Relaxed structures from a DFT study of Co on Si's site at the Lomer edge dislocation in Si (Fd-3m)

They can include metastable forms and reference structures, such as a clean host or a free molecule. Learned potentials proposed many of the starting structures, and made any amorphous part.

The defect in the dipole's cell (CoSi559, charge -2, net moment 1 μB), relaxed in r2SCAN:
560
Lattice="19.118 -19.3038 -1.9265 19.1181 19.3038 1.9234 0 0 15.3992" pbc="T T T"
Si 19.073 -17.217 -0.002
Si 21.146 -15.867 -0.002
Si 17.212 -15.826 -0.002
Si 15.89 -11.688 -0.002
Si 19.616 -11.741 -0.002
Si 23.462 -11.736 -0.003
Si 12.138 -11.569 -0.002
Si 25.444 -10.373 -0.003
Si 10.211 -10.297 -0.001
Si 14.052 -10.293 -0.002
Si 17.772 -10.319 -0.002
Si 21.543 -10.35 -0.003
Si 8.276 -6.469 -0.001
Si 12.119 -6.466 -0.001
Si 15.831 -6.303 -0.001
Si 19.537 -6.192 -0.003
Si 23.397 -6.169 -0.003
Si 27.347 -6.042 -0.003
Si 31.269 -6.041 -0.003
Si 10.197 -5.234 -0.001
Si 6.492 -5.019 -0.001
Si 13.902 -5.016 -0.001
Si 17.585 -4.81 -0.002
Si 21.4 -4.803 -0.003
Si 25.289 -4.742 -0.003
Si 33.331 -4.745 -0.003
Si 29.307 -4.579 -0.003
Si 9.003 -1.237 0
Si 11.388 -1.236 0
Si 5.398 -0.76 0.002
Si 14.988 -0.76 -0.001
Si 1.515 -0.698 0.006
Si 18.857 -0.708 -0.001
Si 22.727 -0.67 -0.001
Si 35.875 -0.655 0.003
Si 31.945 -0.575 -0.021
Si 26.668 -0.544 -0.001
Si 18.815 -18.586 1.918
Si 17.542 -14.48 1.915
Si 21.372 -14.496 1.919
Si 19.505 -13.113 1.92
Si 23.382 -13.14 1.92
Si 15.8 -12.978 1.94
Si 10.2 -9.011 1.922
Si 14.053 -9.006 1.922
Si 17.784 -8.98 1.922
Si 21.55 -8.957 1.921
Si 25.446 -8.937 1.922
Si 29.308 -8.93 1.922
Si 8.268 -7.746 1.924
Si 12.13 -7.742 1.924
Si 15.895 -7.617 1.924
Si 19.629 -7.56 1.922
Si 23.469 -7.572 1.922
Si 27.373 -7.488 1.922
Si 10.196 -3.986 1.924
Si 6.582 -3.716 1.924
Si 13.81 -3.713 1.924
Si 17.398 -3.454 1.922
Si 21.221 -3.433 1.922
Si 25.164 -3.343 1.922
Si 33.452 -3.348 1.923
Si 29.308 -3.118 1.922
Si 8.506 -2.473 1.924
Si 11.885 -2.471 1.925
Si 4.98 -2.097 1.925
Si 15.412 -2.094 1.923
Si 19.21 -2.051 1.923
Si 23.065 -2.023 1.923
Si 35.554 -2.02 1.922
Si 27.058 -1.897 1.922
Si 31.555 -1.906 1.922
Si 7.921 1.899 1.924
Si 12.451 1.899 1.924
Si 3.889 2.03 1.924
Si 16.457 2.029 1.924
Si 20.326 2.06 1.923
Si 24.146 2.107 1.923
Si 34.237 2.146 1.922
Si 31.183 2.397 1.923
Si 27.72 2.506 1.922
Si 10.19 3.111 1.924
Si 6.016 3.342 1.924
Si 14.35 3.344 1.925
Si 18.305 3.437 1.924
Si 22.146 3.46 1.924
Si 25.764 3.72 1.923
Co 32.857 3.793 1.921
Si 29.486 3.966 1.923
Si 8.253 7.481 1.924
Si 12.128 7.482 1.924
Si 16.037 7.57 1.925
Si 19.883 7.563 1.924
Si 23.621 7.623 1.923
Si 27.396 7.742 1.923
Si 10.192 8.923 1.924
Si 14.057 8.932 1.924
Si 17.957 8.955 1.925
Si 21.729 8.984 1.923
Si 25.469 9.005 1.923
Si 23.682 12.996 1.923
Si 16.106 13.134 1.924
Si 19.972 13.11 1.924
Si 18.106 14.498 1.924
Si 21.925 14.488 1.924
Si 19.177 -17.247 3.845
Si 21.199 -15.867 3.845
Si 17.365 -15.843 3.839
Si 19.618 -11.741 3.844
Si 23.462 -11.737 3.845
Si 12.134 -11.551 3.845
Si 25.445 -10.374 3.846
Si 10.202 -10.288 3.85
Si 21.545 -10.349 3.846
Si 8.276 -6.469 3.848
Si 12.119 -6.466 3.848
Si 15.831 -6.302 3.848
Si 19.537 -6.192 3.847
Si 23.397 -6.17 3.847
Si 27.347 -6.042 3.848
Si 31.269 -6.041 3.848
Si 10.196 -5.233 3.849
Si 6.492 -5.019 3.849
Si 13.902 -5.016 3.849
Si 17.586 -4.81 3.848
Si 21.4 -4.803 3.847
Si 25.289 -4.742 3.847
Si 33.331 -4.745 3.849
Si 29.307 -4.579 3.848
Si 9.003 -1.237 3.848
Si 11.387 -1.236 3.849
Si 5.397 -0.759 3.848
Si 14.988 -0.76 3.847
Si 1.515 -0.698 3.844
Si 18.857 -0.708 3.847
Si 22.727 -0.669 3.846
Si 35.875 -0.656 3.841
Si 26.667 -0.544 3.846
Si 7.537 0.547 3.849
Si 12.85 0.551 3.849
Si 3.585 0.67 3.848
Si 16.794 0.678 3.848
Si 20.665 0.715 3.848
Si 24.536 0.765 3.847
Si 34.045 0.756 3.847
Si 28.134 1.239 3.846
Si 30.507 1.223 3.845
Si 10.191 4.573 3.849
Si 6.159 4.74 3.848
Si 14.22 4.742 3.849
Si 18.116 4.807 3.848
Si 21.938 4.816 3.848
Si 25.628 5.023 3.844
Si 33.042 4.979 3.791
Si 29.361 5.232 3.836
Si 8.226 6.033 3.848
Si 12.156 6.036 3.849
Si 16.113 6.168 3.849
Si 19.982 6.195 3.848
Si 23.694 6.307 3.846
Si 27.426 6.454 3.839
Si 17.955 10.346 3.849
Si 21.726 10.321 3.848
Si 25.463 10.292 3.847
Si 14.054 10.367 3.849
Si 16.035 11.732 3.849
Si 19.878 11.741 3.849
Si 23.618 11.68 3.848
Si 12.128 11.817 3.849
Si 22.11 15.847 3.849
Si 18.279 15.871 3.849
Si 20.297 17.252 3.848
Si 15.898 -11.664 3.854
Si 14.052 -10.282 3.854
Si 17.784 -10.306 3.854
Si 31.944 -0.576 3.866
Si 31.282 6.465 3.852
Si 18.837 -18.591 5.772
Si 17.566 -14.488 5.767
Si 21.384 -14.497 5.771
Si 19.519 -13.108 5.77
Si 23.388 -13.138 5.771
Si 15.819 -12.987 5.771
Si 10.197 -9.006 5.774
Si 14.052 -8.999 5.776
Si 17.789 -8.972 5.777
Si 21.55 -8.957 5.771
Si 25.446 -8.938 5.772
Si 29.309 -8.931 5.772
Si 8.265 -7.742 5.774
Si 12.127 -7.738 5.775
Si 15.897 -7.613 5.775
Si 19.634 -7.555 5.775
Si 23.47 -7.572 5.772
Si 27.373 -7.488 5.772
Si 10.195 -3.985 5.773
Si 6.581 -3.715 5.772
Si 13.81 -3.712 5.773
Si 17.398 -3.452 5.771
Si 21.222 -3.43 5.77
Si 25.164 -3.342 5.771
Si 33.455 -3.349 5.777
Si 29.304 -3.12 5.777
Si 8.505 -2.471 5.772
Si 11.885 -2.471 5.774
Si 4.98 -2.095 5.773
Si 15.413 -2.093 5.772
Si 19.21 -2.05 5.772
Si 23.066 -2.02 5.771
Si 35.554 -2.015 5.768
Si 27.059 -1.895 5.772
Si 31.552 -1.915 5.785
Si 7.934 1.897 5.773
Si 12.451 1.899 5.774
Si 3.924 2.023 5.773
Si 16.451 2.028 5.773
Si 20.309 2.058 5.773
Si 24.109 2.1 5.772
Si 34.492 2.1 5.767
Si 27.635 2.478 5.767
Si 31.019 2.472 5.76
Si 10.194 3.11 5.773
Si 6.035 3.342 5.773
Si 14.348 3.344 5.774
Si 18.296 3.437 5.774
Si 22.123 3.459 5.773
Si 25.71 3.72 5.769
Si 32.922 3.751 5.758
Si 29.328 3.988 5.763
Si 8.253 7.48 5.773
Si 12.128 7.482 5.774
Si 16.037 7.57 5.774
Si 19.883 7.563 5.773
Si 23.621 7.621 5.771
Si 27.398 7.738 5.764
Si 10.192 8.923 5.774
Si 14.057 8.932 5.774
Si 17.957 8.955 5.774
Si 21.73 8.983 5.772
Si 25.471 9.002 5.769
Si 23.682 12.996 5.772
Si 16.106 13.134 5.775
Si 19.972 13.11 5.774
Si 18.106 14.498 5.773
Si 21.926 14.488 5.773
Si 19.186 -17.248 7.698
Si 21.205 -15.866 7.697
Si 17.378 -15.839 7.697
Si 15.892 -11.678 7.698
Si 19.621 -11.741 7.697
Si 23.464 -11.736 7.697
Si 12.128 -11.554 7.698
Si 25.445 -10.374 7.697
Si 10.197 -10.287 7.699
Si 14.05 -10.288 7.698
Si 17.78 -10.314 7.698
Si 21.547 -10.348 7.697
Si 8.273 -6.466 7.699
Si 12.116 -6.461 7.698
Si 15.832 -6.298 7.698
Si 19.541 -6.185 7.697
Si 23.398 -6.169 7.697
Si 27.346 -6.044 7.698
Si 31.269 -6.041 7.698
Si 10.194 -5.23 7.699
Si 6.49 -5.017 7.698
Si 13.902 -5.013 7.698
Si 17.587 -4.806 7.697
Si 21.404 -4.798 7.697
Si 25.29 -4.741 7.697
Si 33.333 -4.747 7.7
Si 29.305 -4.581 7.7
Si 9.005 -1.239 7.698
Si 11.388 -1.236 7.699
Si 5.404 -0.762 7.699
Si 14.987 -0.76 7.698
Si 1.529 -0.707 7.699
Si 18.855 -0.709 7.698
Si 22.724 -0.671 7.697
Si 35.892 -0.666 7.696
Si 26.666 -0.544 7.697
Si 31.954 -0.547 7.697
Si 7.542 0.547 7.699
Si 12.85 0.551 7.699
Si 3.595 0.669 7.699
Si 16.793 0.678 7.699
Si 20.662 0.716 7.698
Si 24.53 0.767 7.698
Si 34.087 0.77 7.694
Si 28.125 1.246 7.695
Si 30.507 1.251 7.691
Si 10.193 4.572 7.699
Si 6.164 4.74 7.698
Si 14.219 4.742 7.699
Si 18.113 4.807 7.699
Si 21.931 4.816 7.698
Si 25.615 5.022 7.696
Si 33.014 5.021 7.697
Si 29.323 5.234 7.692
Si 8.229 6.034 7.698
Si 12.157 6.036 7.699
Si 16.112 6.169 7.699
Si 19.978 6.196 7.698
Si 23.685 6.309 7.697
Si 27.401 6.469 7.695
Si 31.238 6.478 7.694
Si 17.955 10.346 7.699
Si 21.727 10.32 7.697
Si 25.464 10.29 7.695
Si 14.055 10.367 7.699
Si 16.035 11.731 7.699
Si 19.879 11.74 7.698
Si 23.619 11.679 7.696
Si 12.128 11.816 7.699
Si 22.109 15.849 7.696
Si 18.28 15.873 7.696
Si 20.297 17.257 7.694
Si 18.837 -18.591 9.624
Si 17.566 -14.488 9.628
Si 21.384 -14.497 9.624
Si 19.519 -13.108 9.624
Si 23.388 -13.139 9.622
Si 15.819 -12.986 9.624
Si 10.196 -9.005 9.623
Si 14.052 -8.998 9.62
Si 17.789 -8.972 9.618
Si 21.55 -8.957 9.622
Si 25.445 -8.939 9.622
Si 29.308 -8.932 9.622
Si 8.264 -7.741 9.623
Si 12.127 -7.738 9.621
Si 15.897 -7.613 9.621
Si 19.634 -7.554 9.619
Si 23.47 -7.572 9.622
Si 27.372 -7.49 9.622
Si 10.196 -3.985 9.624
Si 6.583 -3.716 9.624
Si 13.811 -3.712 9.624
Si 17.398 -3.452 9.623
Si 21.221 -3.431 9.623
Si 25.164 -3.342 9.622
Si 33.456 -3.345 9.622
Si 29.307 -3.115 9.622
Si 8.506 -2.472 9.624
Si 11.886 -2.471 9.624
Si 4.982 -2.096 9.625
Si 15.413 -2.093 9.623
Si 19.21 -2.05 9.623
Si 23.065 -2.021 9.623
Si 35.561 -2.021 9.622
Si 27.058 -1.895 9.622
Si 31.561 -1.896 9.622
Si 7.936 1.897 9.624
Si 12.451 1.899 9.624
Si 3.929 2.023 9.624
Si 16.45 2.028 9.623
Si 20.307 2.058 9.623
Si 24.105 2.101 9.623
Si 34.51 2.1 9.621
Si 27.628 2.478 9.622
Si 31.005 2.476 9.622
Si 10.195 3.11 9.624
Si 6.038 3.342 9.623
Si 14.348 3.344 9.624
Si 18.295 3.438 9.624
Si 22.119 3.46 9.624
Si 25.705 3.722 9.622
Si 32.92 3.731 9.622
Si 29.317 3.993 9.622
Si 8.254 7.48 9.624
Si 12.128 7.481 9.624
Si 16.036 7.57 9.624
Si 19.881 7.563 9.624
Si 23.618 7.622 9.623
Si 27.388 7.744 9.623
Si 10.192 8.922 9.624
Si 14.056 8.931 9.624
Si 17.956 8.954 9.624
Si 21.727 8.984 9.623
Si 25.464 9.008 9.623
Si 23.682 12.995 9.621
Si 16.108 13.133 9.625
Si 19.973 13.11 9.622
Si 18.107 14.499 9.622
Si 21.926 14.488 9.621
Si 21.198 -15.867 11.55
Si 15.898 -11.663 11.541
Si 23.462 -11.737 11.548
Si 25.444 -10.374 11.548
Si 10.202 -10.287 11.547
Si 14.052 -10.282 11.542
Si 17.785 -10.305 11.541
Si 21.545 -10.35 11.547
Si 12.118 -6.466 11.549
Si 15.831 -6.302 11.548
Si 19.537 -6.191 11.547
Si 23.397 -6.169 11.547
Si 27.346 -6.044 11.545
Si 31.269 -6.041 11.546
Si 10.196 -5.233 11.549
Si 13.902 -5.015 11.548
Si 17.586 -4.809 11.547
Si 21.4 -4.802 11.547
Si 25.289 -4.741 11.547
Si 33.333 -4.747 11.545
Si 29.305 -4.581 11.545
Si 9.005 -1.238 11.549
Si 11.388 -1.236 11.549
Si 14.988 -0.76 11.548
Si 1.529 -0.707 11.55
Si 18.855 -0.708 11.548
Si 22.725 -0.67 11.548
Si 35.892 -0.666 11.547
Si 26.667 -0.544 11.547
Si 31.953 -0.547 11.547
Si 7.542 0.547 11.549
Si 12.85 0.551 11.549
Si 3.595 0.669 11.55
Si 16.793 0.678 11.549
Si 20.662 0.716 11.548
Si 24.53 0.767 11.548
Si 34.087 0.77 11.548
Si 28.125 1.246 11.549
Si 10.193 4.572 11.549
Si 6.164 4.74 11.549
Si 14.219 4.741 11.549
Si 18.113 4.807 11.549
Si 21.931 4.816 11.549
Si 25.616 5.022 11.55
Si 33.014 5.021 11.546
Si 8.229 6.034 11.549
Si 12.156 6.036 11.549
Si 16.112 6.169 11.549
Si 19.978 6.196 11.549
Si 23.686 6.308 11.549
Si 31.238 6.479 11.549
Si 17.956 10.345 11.549
Si 21.726 10.322 11.549
Si 14.055 10.366 11.549
Si 16.037 11.729 11.549
Si 19.879 11.742 11.549
Si 23.618 11.681 11.549
Si 12.128 11.815 11.549
Si 22.113 15.845 11.548
Si 18.285 15.868 11.548
Si 20.302 17.251 11.548
Si 19.177 -17.247 11.55
Si 17.366 -15.843 11.556
Si 19.618 -11.741 11.55
Si 12.134 -11.55 11.551
Si 8.275 -6.468 11.55
Si 6.491 -5.018 11.55
Si 5.404 -0.762 11.55
Si 30.507 1.251 11.554
Si 29.323 5.234 11.553
Si 27.402 6.469 11.55
Si 25.463 10.292 11.55
Si 18.815 -18.586 13.478
Si 17.542 -14.48 13.48
Si 21.372 -14.496 13.476
Si 19.505 -13.113 13.475
Si 23.381 -13.14 13.473
Si 15.801 -12.977 13.455
Si 10.2 -9.011 13.476
Si 14.053 -9.006 13.474
Si 17.784 -8.98 13.473
Si 21.55 -8.957 13.472
Si 25.446 -8.938 13.472
Si 29.308 -8.931 13.472
Si 8.268 -7.746 13.474
Si 12.13 -7.742 13.473
Si 15.895 -7.616 13.472
Si 19.629 -7.56 13.472
Si 23.469 -7.572 13.471
Si 27.373 -7.488 13.471
Si 10.196 -3.986 13.474
Si 6.582 -3.715 13.475
Si 13.811 -3.713 13.474
Si 17.398 -3.454 13.472
Si 21.221 -3.432 13.472
Si 25.164 -3.342 13.471
Si 33.455 -3.349 13.468
Si 29.304 -3.12 13.467
Si 8.506 -2.472 13.474
Si 11.885 -2.472 13.474
Si 4.98 -2.095 13.476
Si 15.412 -2.094 13.473
Si 19.21 -2.051 13.473
Si 23.065 -2.021 13.473
Si 35.554 -2.014 13.475
Si 27.059 -1.895 13.472
Si 31.552 -1.915 13.46
Si 7.934 1.897 13.474
Si 12.451 1.899 13.474
Si 3.924 2.024 13.475
Si 16.451 2.028 13.474
Si 20.309 2.058 13.473
Si 24.109 2.101 13.474
Si 34.493 2.101 13.476
Si 27.635 2.478 13.477
Si 31.019 2.473 13.485
Si 10.194 3.11 13.474
Si 6.035 3.342 13.474
Si 14.348 3.344 13.475
Si 18.296 3.437 13.474
Si 22.123 3.46 13.474
Si 25.711 3.721 13.476
Si 32.923 3.751 13.485
Si 29.329 3.988 13.481
Si 8.253 7.48 13.474
Si 12.128 7.481 13.474
Si 16.037 7.569 13.475
Si 19.883 7.563 13.474
Si 23.621 7.622 13.474
Si 27.397 7.738 13.481
Si 10.192 8.922 13.474
Si 14.057 8.931 13.474
Si 17.957 8.954 13.475
Si 21.73 8.983 13.474
Si 25.47 9.003 13.476
Si 23.681 12.997 13.474
Si 16.108 13.133 13.473
Si 19.973 13.111 13.475
Si 18.107 14.499 13.475
Si 21.925 14.49 13.475
Si 7.537 0.546 15.399
Si 12.85 0.551 15.399
Si 3.585 0.67 15.4
Si 16.794 0.678 15.398
Si 20.665 0.715 15.398
Si 24.535 0.765 15.398
Si 34.046 0.757 15.396
Si 28.135 1.239 15.398
Si 30.507 1.224 15.401
Si 10.191 4.573 15.399
Si 6.159 4.74 15.399
Si 14.22 4.742 15.399
Si 18.117 4.807 15.399
Si 21.938 4.816 15.399
Si 25.628 5.024 15.401
Si 29.361 5.232 15.409
Si 8.226 6.033 15.399
Si 12.156 6.036 15.399
Si 16.114 6.168 15.4
Si 19.983 6.195 15.399
Si 23.694 6.307 15.399
Si 27.426 6.454 15.406
Si 31.282 6.466 15.39
Si 17.955 10.346 15.399
Si 21.727 10.321 15.398
Si 25.464 10.293 15.399
Si 14.055 10.367 15.399
Si 16.035 11.731 15.399
Si 19.879 11.741 15.399
Si 23.618 11.681 15.398
Si 12.128 11.817 15.398
Si 22.109 15.85 15.401
Si 18.279 15.874 15.401
Si 20.297 17.257 15.402
Si 33.042 4.981 15.451
